Computed values

r²SCAN predicts that Hf2Ti3Si4 [P21/c] has a ρ_calc of 7.12 g/cm3, an E_hull (compound itself excluded from the hull) of -71 meV/atom, an E_coh of 5.97 eV/atom and a density of states at the Fermi level of 0.53 per eV per atom.

r2SCAN+rVV10 predicts that Y3AlC3 [Pmma] has a ρ_calc of 4.39 g/cm3, an E_hull (compound itself excluded from the hull) of -10 meV/atom, an E_coh of 6.23 eV/atom and a density of states at the Fermi level of 0.29 per eV per atom.

r²SCAN predicts that Yb [Fm-3m] has a ρ_calc of 8.18 g/cm3, an E_coh of 2.02 eV/atom and a density of states at the Fermi level of 0.754 per eV per atom. When Yb (Fm-3m) is measured, the density is 6.9 g/cm³ (298 K, near room temperature) and the cohesive energy is 37 kcal/mol (enthalpy of atomisation at 298 K).

r2SCAN+rVV10 predicts that LaInSe3 [Pnma] has a ρ_calc of 6.54 g/cm3 and an E_coh of 4.51 eV/atom. As measured, LaInSe3 (hexagonal) has a density of 5.78 g/cm³ (directly measured density, not X-ray).

r²SCAN predicts that CuV2Te4 [Pm] has a ρ_calc of 6.40 g/cm3, an E_hull (compound itself excluded from the hull) of 40 meV/atom, an E_coh of 3.62 eV/atom and a density of states at the Fermi level of 0.44 per eV per atom.

r2SCAN+rVV10 gives double perovskite NaBa2ReO6 a ρ_calc of 6.84 g/cm3, an E_hull (compound itself excluded from the hull) of -108 meV/atom and an E_coh of 5.64 eV/atom.

r2SCAN+rVV10 gives MgCdZn2Te4 [I-4] a ρ_calc of 5.22 g/cm3, an E_hull (compound itself excluded from the hull) of 10 meV/atom and an E_coh of 2.71 eV/atom.

GGA-PBEsol predicts that TiV3C2As2 [P3m1] has a ρ_calc of 6.57 g/cm3, an E_hull (compound itself excluded from the hull) of -15 meV/atom and a density of states at the Fermi level of 0.33 per eV per atom.

r²SCAN predicts that Zr2V2FeCo [C2/m] has a ρ_calc of 7.23 g/cm3, an E_hull (compound itself excluded from the hull) of 42 meV/atom, an E_coh of 5.14 eV/atom and a density of states at the Fermi level of 0.60 per eV per atom.

HSE predicts that Tl2Cu2SnTe4 [Ibam] has a ρ_calc of 6.96 g/cm3 and an E_hull (compound itself excluded from the hull) of 36 meV/atom.

r2SCAN+rVV10 gives Y2PS [I41/amd] (spin polarization neglected) a ρ_calc of 4.58 g/cm3, an E_coh of 6.00 eV/atom and a density of states at the Fermi level of 0.288 per eV per atom.

B3LYP predicts that Cu8GaAl7O16 [R-3m] has a ρ_calc of 5.13 g/cm3 and an E_hull (compound itself excluded from the hull) of 4 meV/atom.

r²SCAN predicts that Sc2RhIn [Fm-3m] has a ρ_calc of 6.60 g/cm3, an E_hull (compound itself excluded from the hull) of 134 meV/atom, an E_coh of 4.66 eV/atom and a density of states at the Fermi level of 0.55 per eV per atom.

r²SCAN gives FeCo7 [Fm-3m] a ρ_calc of 8.87 g/cm3, an E_hull (compound itself excluded from the hull) of 43 meV/atom, an E_coh of 4.73 eV/atom and a density of states at the Fermi level of 0.60 per eV per atom.

r2SCAN+rVV10 gives CuGe2As3 [Cc] a ρ_calc of 5.53 g/cm3, an E_hull (compound itself excluded from the hull) of -8 meV/atom, an E_coh of 3.63 eV/atom and a density of states at the Fermi level of 0.03 per eV per atom.

LDA gives Mo5Cr4 [I4/mmm] a ρ_calc of 9.52 g/cm3, an E_hull (compound itself excluded from the hull) of 111 meV/atom and a density of states at the Fermi level of 0.66 per eV per atom.